With DFT-r2SCAN, we obtain for Al on Si's site next to a vacancy of O in alpha-quartz SiO2 (P3221) (charge -1) (remark: such values missed their lab check) an O 1s XPS binding energy shift from the pristine host (initial-state approximation, one atom 3.4 Å away from the defect center) of -0.80 eV, an O 1s XPS binding energy shift from the pristine host (initial-state approximation, one atom 3.7 Å away from the defect center) of -0.62 eV, an oxygen 1s initial-state core-level shift (CLS) in binding energy with respect to the pristine crystal, for the one atom with the lower value among 2 inequivalent types 3.8 Å from the center of the defect of -0.90 eV and an O 1s BE(defective) − BE(pristine), initial state only, single atom, higher-valued of 2 kinds of site at 3.8 Å from the defect centre of -0.59 eV. With DFT-r2SCAN, we obtain for a native Hf interstitial in m-HfO₂ (charge +2) (remark: such values missed their lab check) an O 1s XPS binding energy shift from the pristine host (initial-state approximation, one atom 3.1 Å away from the defect center) of 0.43 eV, an O 1s XPS binding energy shift from the pristine host (initial-state approximation, one atom 3.4 Å away from the defect center) of 0.24 eV and an O 1s XPS binding energy shift from the pristine host (initial-state approximation, one atom 4.0 Å away from the defect center) of 0.60 eV. With DFT-r2SCAN, we obtain for Ga on Al's site next to a vacancy of O in alpha-Al2O3 (R-3c) (charge +2) (remark: such values missed their lab check) an O 1s BE(defective) − BE(pristine), initial state only, single atom, higher-valued of 2 kinds of site at 3.2 Å from the defect centre of 1.17 eV, an O 1s core-electron binding energy shift ΔCEBE referenced to defect-free bulk (initial-state model, mean of 2 atoms at a distance of 3.6 Å from the defect centre) of 0.93 eV and an O 1s XPS binding energy shift from the pristine host (initial-state approximation, one atom 3.7 Å away from the defect center) of 1.05 eV. With DFT-r2SCAN, we obtain for a pair made of H in an interstitial position and an O-on-N antisite defect in sinoite (Si₂N₂O) (charge 0) (remark: such values missed their lab check) an O 1s XPS binding energy shift from the pristine host (initial-state approximation, one atom 3.5 Å away from the defect center) of 0.02 eV, a N 1s XPS binding energy shift from the pristine host (initial-state approximation, one atom 3.7 Å away from the defect center) of 0.10 eV, a N 1s XPS binding energy shift from the pristine host (initial-state approximation, one atom 3.8 Å away from the defect center) of -0.27 eV, an O 1s XPS binding energy shift from the pristine host (initial-state approximation, one atom 4.1 Å away from the defect center) of 0.04 eV, an O 1s XPS binding energy shift from the pristine host (initial-state approximation, one atom 4.3 Å away from the defect center) of -0.02 eV and a N 1s XPS binding energy shift from the pristine host (initial-state approximation, one atom 4.6 Å away from the defect center) of -0.08 eV. With DFT-r2SCAN, we obtain for a Se atom occupying an O lattice site in bixbyite In₂O₃ (Ia3̄) (charge +2) (remark: such values missed their lab check) an O 1s core-electron binding energy shift ΔCEBE referenced to defect-free bulk (initial-state model, mean of 2 atoms at a distance of 3.4 Å from the defect centre) of 0.76 eV, an O 1s XPS binding energy shift from the pristine host (initial-state approximation, one atom 3.5 Å away from the defect center) of 0.97 eV and an O 1s XPS binding energy shift from the pristine host (initial-state approximation, one atom 3.9 Å away from the defect center) of 1.16 eV. With DFT-r2SCAN, we obtain for a F atom occupying an O lattice site in wurtzite ZnO (P6₃mc) (charge +1) (remark: such values missed their lab check) an O 1s core-electron binding energy shift ΔCEBE referenced to defect-free bulk (initial-state model, mean of 11 atoms at a distance of 3.2 Å from the defect centre) of 0.52 eV. With DFT-r2SCAN, we obtain for Ga on Zn's site next to Zn on Ga's site in InGaZnO4 (P2/m) (Ga and Zn ordered in rows, charge 0) (remark: such values missed their lab check) an O 1s XPS binding energy shift from the pristine host (initial-state approximation, one atom 1.3 Å away from the defect center) of 0.15 eV, an O 1s XPS binding energy shift from the pristine host (initial-state approximation, one atom 1.5 Å away from the defect center) of -0.02 eV, an O 1s XPS binding energy shift from the pristine host (initial-state approximation, one atom 2.6 Å away from the defect center) of -0.27 eV, an oxygen 1s initial-state core-level shift (CLS) in binding energy with respect to the pristine crystal, for the one atom with the lower value among 2 inequivalent types 2.7 Å from the center of the defect of -0.34 eV, an O 1s BE(defective) − BE(pristine), initial state only, single atom, higher-valued of 2 kinds of site at 2.7 Å from the defect centre of 0.17 eV and an O 1s XPS binding energy shift from the pristine host (initial-state approximation, one atom 2.8 Å away from the defect center) of 0.37 eV. With DFT-r2SCAN, we obtain for a pair made of an O vacancy and a Sb atom occupying a Sn lattice site in rutile SnO₂ (P4₂/mnm) (charge +1) (remark: such values missed their lab check) an O 1s core-electron binding energy shift ΔCEBE referenced to defect-free bulk (initial-state model, mean of 2 atoms at a distance of 3.7 Å from the defect centre) of 0.62 eV and an O 1s XPS binding energy shift from the pristine host (initial-state approximation, one atom 4.0 Å away from the defect center) of 0.39 eV. With DFT-r2SCAN, we obtain for an O vacancy in anatase TiO₂ (I4₁/amd) (charge +2) (remark: such values missed their lab check) an O 1s XPS binding energy shift from the pristine host (initial-state approximation, one atom 0.0 Å away from the defect center) of 0.29 eV, an O 1s core-electron binding energy shift ΔCEBE referenced to defect-free bulk (initial-state model, mean of 4 atoms at a distance of 2.7 Å from the defect centre) of 0.11 eV, an O 1s core-electron binding energy shift ΔCEBE referenced to defect-free bulk (initial-state model, mean of 2 atoms at a distance of 2.9 Å from the defect centre) of 0.60 eV, an O 1s core-electron binding energy shift ΔCEBE referenced to defect-free bulk (initial-state model, mean of 4 atoms at a distance of 3.7 Å from the defect centre) of 0.20 eV, an O 1s XPS binding energy shift from the pristine host (initial-state approximation, one atom 4.3 Å away from the defect center) of 0.17 eV and an O 1s core-electron binding energy shift ΔCEBE referenced to defect-free bulk (initial-state model, mean of 2 atoms at a distance of 4.9 Å from the defect centre) of 0.57 eV. Calculations on an O vacancy in beta-Ga₂O₃ (C2/m) (charge 0, on the O site with 3 Ga at 1.84 to 1.94 Å) with DFT-r2SCAN (remark: such values missed their lab check) yield an O 1s XPS binding energy shift from the pristine host (initial-state approximation, one atom 2.7 Å away from the defect center) of 0.12 eV, an O 1s core-electron binding energy shift ΔCEBE referenced to defect-free bulk (initial-state model, mean of 2 atoms at a distance of 2.8 Å from the defect centre) of 0.27 eV, an initial-state O 1s core-level binding-energy shift relative to the perfect crystal, averaged over 2 atoms 2.9 Å from the defect center (3rd highest value among 3 site types at that distance) of -0.26 eV, an initial-state chemical shift of the oxygen 1s binding energy with respect to the defect-free host, averaged over 2 atoms 2.9 Å from the defect centre (2nd of 3 environments at that distance in descending order of value) of -0.09 eV, an oxygen 1s initial-state chemical shift in binding energy, referenced to the perfect host and averaged over the 2 atoms in the highest-valued of 3 distinct sets located 2.9 Å from the centre of the defect of 0.22 eV and an average initial-state O 1s core-level shift (CLS, binding-energy scale) from pristine bulk for 2 atoms in the shell 3.0 Å from the defect center, lower in value of the shell's 2 environments of -0.26 eV. With DFT-r2SCAN, we obtain for a vacancy of Zr in ZrSiO4 (I41/amd) (charge -2) (remark: such values missed their lab check) an O 1s XPS binding energy shift from the pristine host (initial-state approximation, one atom 1.9 Å away from the defect center) of 1.60 eV, an average initial-state O 1s core-level shift (CLS, binding-energy scale) from pristine bulk for 2 atoms in the shell 2.2 Å from the defect center, lower in value of the shell's 2 environments of -1.86 eV, an O 1s BE(defective) − BE(pristine), initial state only, single atom, higher-valued of 2 kinds of site at 2.2 Å from the defect centre of -1.57 eV, an O 1s XPS binding energy shift from the pristine host (initial-state approximation, one atom 2.3 Å away from the defect center) of 2.05 eV, an O 1s XPS binding energy shift from the pristine host (initial-state approximation, one atom 2.4 Å away from the defect center) of -1.21 eV and an O 1s XPS binding energy shift from the pristine host (initial-state approximation, one atom 2.5 Å away from the defect center) of -1.63 eV. Calculations on N in an interstitial position in baddeleyite (ZrO₂) (charge +3) with DFT-r2SCAN (remark: such values missed their lab check) yield an O 1s XPS binding energy shift from the pristine host (initial-state approximation, one atom 4.4 Å away from the defect center) of 0.86 eV. With DFT-r2SCAN, we obtain for a Sb atom occupying a Hf lattice site in monoclinic HfZrO₄ (Pc) (polar orthorhombic phase, Hf and Zr in alternate (001) planes, charge +1) (remark: such values missed their lab check) an initial-state O 1s core-level binding-energy shift relative to the perfect crystal, averaged over 3 atoms 2.0 Å from the defect center (3rd highest value among 3 site types at that distance) of 0.62 eV, an O 1s BE shift vs. defect-free bulk in the initial-state approximation (single atom 2.0 Å from the defect centre, 2nd highest in value of 3 environments at this distance) of 0.77 eV, an initial-state O 1s core-level binding-energy shift relative to the perfect crystal (single atom 2.0 Å from the defect center, highest value among 3 inequivalent sites at that distance) of 0.86 eV, an O 1s XPS binding energy shift from the pristine host (initial-state approximation, one atom 2.1 Å away from the defect center) of 0.54 eV, an O 1s XPS binding energy shift from the pristine host (initial-state approximation, one atom 2.6 Å away from the defect center) of -0.19 eV and an O 1s XPS binding energy shift from the pristine host (initial-state approximation, one atom 3.3 Å away from the defect center) of 0.17 eV. Calculations on a pair made of an O vacancy and a Be vacancy in wurtzite BeO (P6₃mc) (charge 0) with DFT-r2SCAN (remark: such values missed their lab check) yield an average initial-state O 1s core-level shift (CLS, binding-energy scale) from pristine bulk for 2 atoms in the shell 2.2 Å from the defect center, lower in value of the shell's 2 environments of -1.79 eV, an O 1s BE(defective) − BE(pristine), initial state only, single atom, higher-valued of 2 kinds of site at 2.2 Å from the defect centre of -1.68 eV and an O 1s core-electron binding energy shift ΔCEBE referenced to defect-free bulk (initial-state model, mean of 2 atoms at a distance of 3.4 Å from the defect centre) of 0.66 eV. Calculations on a pair made of H in an interstitial position and a Si vacancy in zircon-type HfSiO₄ (charge -3) with DFT-r2SCAN (remark: such values missed their lab check) yield an O 1s XPS binding energy shift from the pristine host (initial-state approximation, one atom 1.3 Å away from the defect center) of -1.29 eV, an O 1s XPS binding energy shift from the pristine host (initial-state approximation, one atom 1.8 Å away from the defect center) of -2.66 eV, an O 1s XPS binding energy shift from the pristine host (initial-state approximation, one atom 1.9 Å away from the defect center) of -2.68 eV, an O 1s XPS binding energy shift from the pristine host (initial-state approximation, one atom 2.0 Å away from the defect center) of -2.66 eV, an oxygen 1s initial-state core-level shift (CLS) in binding energy with respect to the pristine crystal, for the one atom with the lower value among 2 inequivalent types 3.2 Å from the center of the defect of -0.89 eV and an initial-state ΔEB(O 1s) w.r.t. perfect crystal (avg. of 2 atoms at r = 3.2 Å from defect center, higher-valued of 2 site types at this r) of -0.73 eV. Calculations on a pair made of H in an interstitial position and an Y vacancy in C-type Y₂O₃ (charge -2, on the Y site with 6 O at 2.25 to 2.33 Å) with DFT-r2SCAN (remark: such values missed their lab check) yield an O 1s XPS binding energy shift from the pristine host (initial-state approximation, one atom 1.6 Å away from the defect center) of 0.64 eV, an O 1s XPS binding energy shift from the pristine host (initial-state approximation, one atom 2.2 Å away from the defect center) of -1.12 eV, an O 1s XPS binding energy shift from the pristine host (initial-state approximation, one atom 2.8 Å away from the defect center) of -1.06 eV, an O 1s core-electron binding energy shift ΔCEBE referenced to defect-free bulk (initial-state model, mean of 2 atoms at a distance of 2.9 Å from the defect centre) of -1.27 eV, an O 1s XPS binding energy shift from the pristine host (initial-state approximation, one atom 3.2 Å away from the defect center) of -1.17 eV and an O 1s XPS binding energy shift from the pristine host (initial-state approximation, one atom 4.0 Å away from the defect center) of -0.35 eV.